Calculated properties

When Ti2ThN4 (P2_1/m, #11) is calculated with DFT-r2SCAN, the total magnetic moment per atom is 0.00 Bohr magnetons per atom.

When Li2GeTeO6 (R3, #146) is calculated with DFT-r2SCAN, the ΔE_f is -1.68 eV per atom.

We ran DFT-r2SCAN on a (011)-oriented surface of Pd2Y (Imma, #74) and found that its work function Φ is 4.19 eV.

When CaLiBO3 (P-6, #174) is calculated with DFT-r2SCAN, the total magnetic moment per atom is 0.00 Bohr magnetons per atom.